First-principles data

calcium peroxide (CaO2) (C2/c, #15)
functional: r2SCAN+rVV10
shear modulus G: 56 GPa
Young's modulus E: 144 GPa

Hg2CdZnSe4 (I-42m), temperature: 300
functional: Boltzmann equation in r2SCAN+rVV10
Tr(κ_L)/3 at 300 K from DFT (r2SCAN) and the Boltzmann transport equation: 0.70 W/m-K
smallest eigenvalue of the κ_L tensor at 300 K (r2SCAN-BTE): 0.48 W/m-K
lattice thermal conductivity anisotropy ratio κ_max/κ_min at 300 K (BTE, r2SCAN): 1.68
mean relative phonon linewidth at 300 K (dispersion-corrected r2SCAN): 5.6 %
Wigner coherence term as a fraction of the total lattice thermal conductivity at 300 K (r2SCAN, Boltzmann transport): 16.04 %

Ga1 Ge1 O3 (P-31m, #162)
functional: r2SCAN
V/N: 12.6 Å³ per atom

B2 C2 Y1 (I4/mcm, #140)
functional: PBEsol
resistivity of a square wire of width 8 nm at 300 K: 30.5 μΩ·cm

inverse spinel magnesium indium sulfide (Imma, #74)
functional: r2SCAN+rVV10
shear modulus G: 29 GPa
Young's modulus E: 77 GPa

O4 V1 W1 (I41md, #109)
functional: r2SCAN+U
ΔE_f: -2.31 eV atom⁻¹

N3 Sc1 W1(11-20) surface (R3c, #161)
functional: r2SCAN
surface energy γ: 1.65 J m-2

Ba2 O4 Ta1 (I4/mmm, #139)
functional: the bands' velocities (r2SCAN, with PBEsol's spin-orbit correction)
plasma frequency ω_p (r²SCAN, with any spin-orbit correction): 3.19 eV